At the PBEsol level, randomly placed Mg atoms on Rh sites in Rh in Fm-3m (5.8 per 100 lattice sites) shows a typical distance from Mg to the nearest Mg of 3.43 Å, a typical distance from Mg to the nearest Rh of 2.66 Å and a typical distance from Rh to the nearest Rh of 2.65 Å.